We ran ωB97M-V/SMD//B3LYP-D4 with no outer waters on the [Ru(C₂H₃N₃)₂(H₂O)₄]³⁺ complex in water (octahedral, doublet, ligand bound by 2 ring N, protonated at ring N ×2; ligand, in any protonation state: 1,2,4-triazole) and found that its IAO partial charge of Ru is 1.33 e, its mean intrinsic atomic orbital charge per 1,2,4-triazole ligand is 0.42 e, its mean IAO fragment charge per aquo ligand is 0.21 e, its highest IAO charge on any H atom is 0.453 e and its electron spin population at the ruthenium centre is 0.92.

When (O₂)_i in a-GaZnO (Ga:Zn = 2:1) (charge -1, as a superoxide ion, with O bonded to Ga at 2.07 Å, and O bonded to Ga at 2.08 Å) is calculated with r²SCAN (remark: a learned potential made the glass), the length of the O-O bond is 1.319 Å, the harmonic frequency of the defect's highest localized mode with the host clamped is 1198 cm^-1 and the mean q_Bader of that O is -0.37 e.

When a Hᵢ center in c-Si (charge +1, D3d symmetry, atom: the defect's H, with 2 Si as neighbours) is calculated with r²SCAN, the Einstein frequency along the stiffest axis (all other atoms fixed) is 2106 cm^-1, the Einstein wavenumber along the intermediate principal axis (all other atoms fixed) is 302 cm^-1 and the lowest principal Einstein frequency of the atom with the rest of the lattice held fixed is 299 cm^-1.

When the gas-phase dissociative electron attachment e⁻ + SiHFCl → SiFCl⁻ + H is calculated with ωB97M-V//ωB97X-D3(BJ) (remark: not checked against measurements), the thermochemical threshold Eth(0 K) is 1.04 eV.

We ran ωB97X-D3(BJ) on gaseous HfBr3⁻ (singlet, anion of: hafnium tribromide) and found that its harmonic wavenumber of normal mode 1 of 6 in order of increasing frequency is 28 cm^-1, its harmonic wavenumber of normal mode 2 of 6 in order of increasing frequency is 29 cm^-1, its harmonic wavenumber of normal mode 3 of 6 in order of increasing frequency is 55 cm^-1, its harmonic wavenumber of normal mode 4 of 6 in order of increasing frequency is 199 cm^-1, its harmonic wavenumber of normal mode 5 of 6 in order of increasing frequency is 231 cm^-1 and its harmonic wavenumber of normal mode 6 of 6 in order of increasing frequency is 232 cm^-1.

When an In atom (bonded to 6 O at 2.09 to 2.33 Å) in a-In–Ga–Zn–O with cation ratio In:Ga:Zn = 4:2:3 (pristine, quenched model 3) is calculated with HSE06 on r2SCAN geometries (remark: such values missed their lab check, which had only other elements; a learned potential made the glass), the ¹¹⁵In quadrupolar coupling constant C_Q is 225 MHz.

We ran one-shot HSE06 on r2SCAN+rVV10 orbitals and geometries on a free-standing (101̄0)-cut membrane of corundum-structured Al₂O₃ (R3̄c) comprising 6 cationic layers (4.8 x 4.8 x 13.0 Å reference cell for hkl, uncovered surfaces) (remark: not checked against measurements) and found that its surface energy (mean of both faces) is 2.21 J/m^2 and its energy relative to the bulk α (corundum, R-3c) phase is 707.8 meV per cation.

We ran scalar-relativistic LDA on an isolated pair of neutral Ag atoms (lowest electronic state found, relative to the separate atoms) (remark: not checked against measurements) and found that its interatomic potential energy U(r) at r = 1.4 Å is 41.56 eV, its interatomic potential energy U(r) at r = 1.5 Å is 26.01 eV, its interatomic potential energy U(r) at r = 1.6 Å is 15.72 eV, its interatomic potential energy U(r) at r = 1.8 Å is 4.581 eV, its interatomic potential energy U(r) at r = 2 Å is -0.022 eV and its interatomic potential energy U(r) at r = 2.2 Å is -1.765 eV.

We ran rev-vdW-DF2 on an ordered monolayer of the amine C18H39N (R-NH2 → RNH2*, R = octadecyl) on pristine Mo(110) (surface density 3.58 molecules per nm², 1 in each cell) (remark: this kind of calculation missed its lab check) and found that its adlayer thickness from the outermost atom of the uncoated surface to that of the adsorbates, disregarding hydrogen is 16.4 Å.

When the gas-phase dissociative electron attachment e⁻ + SiMe3(SH) → SiMe2(SH) + CH3⁻ is calculated with ωB97M-V//ωB97X-D3(BJ) (remark: not checked against measurements), the thermochemical threshold Eth(0 K) is 3.90 eV.

When a surface Rh atom (bonded to 9 Rh, and to 2 C of the adsorbate; 0.2 Å above the adsorbate-free surface's top heavy atom) beside intact adsorbed hexafluoroacetylacetone (enol) on pristine Rh(111) (adsorbate coverage of 1.01 per nm²) is calculated with RPBE ΔSCF on r2SCAN+rVV10 geometries (remark: its lab check passed, but had no case like this), the EB(Rh 3d5/2) (EF = 0, calibrated to one experimental line) is 307.27 eV and the Rh 3d5/2 binding energy shift relative to the substrate peak is 0.05 eV.

When the reaction O(g) → O(surface) on initially bare Ge(100), with buckled dimers (p(2×2)), after adsorbing 1.6 O per nm² (1.28 nm² cell) is calculated with RPBE//r2SCAN+rVV10 (remark: r2SCAN+rVV10 missed its lab check on metals; a rebuilt layer, which a real surface needn't reach), the avg. reaction energy, zero to current coverage is -4.91 eV.

We ran HSE06 on r2SCAN geometries on a Zn atom (bonded to 4 O; 3.10 Å from the defect) at an O vacancy holding two H (charge 0; as two H on metals; the missing O was bonded to 1 In and 2 Ga; nearest metals Ga at 1.8 Å, In at 2.1 Å, Ga at 2.5 Å, Zn at 3.3 Å and Ga at 3.4 Å) in amorphous In-Ga-Zn oxide (In:Ga:Zn = 2:3:1) (remark: such values missed their lab check; a learned potential made the glass) and found that its ⁶⁷Zn NMR quadrupolar coupling parameter C_Q is -24.6 MHz.

We ran r2SCAN+rVV10 on a free-standing TiO₂(101) thin film (rutile, P42/mnm, 6 cation layers) (2×1 supercell, 1 H₂O adsorbed on each surface per 50 Å² cell) (remark: not checked against measurements) and found that its mean bond distance from surface OH to its 2 neighbouring cations is 2.01 Å and its mean net Bader charge of OH bridging 2 cations at the surface is -0.62 e.

When the electron-induced heterolytic cleavage VOF₂ → VOF⁺ + F⁻ in the gas phase is calculated with r2SCAN-D4//ωB97X-D3(BJ) (remark: not checked against measurements), the thermochemical threshold Eth(0 K) is 11.25 eV.

When the gas-phase ion-pair formation e⁻ + Ga(MeCp) → Ga⁺ + MeCp⁻ + e⁻ is calculated with ωB97M-V//ωB97X-D3(BJ) (remark: not checked against measurements), the thermochemical threshold Eth(0 K) is 7.81 eV.